Formula  Case  Theory  Remark  Isotropic ⁷³Ge hyperfine coupling a [MHz]  Axial ⁷³Ge hyperfine coupling b (A∥ = a + 2b) [MHz]
zinc-blende Si$_{0.5}$Ge$_{0.5}$  O interstitial defect next to a H interstitial defect, an ordered alloy, charge 0, spin 1/2, about Cs symmetry, nucleus: Ge with 3 Si at 2.38 to 2.39 Å and 1 O at 2.60 Å, with the most spin  DD-PBE0 on HSE06 geometries  this charge is never the stable one; the isotropic part lacks core polarization  -96.4  -20.2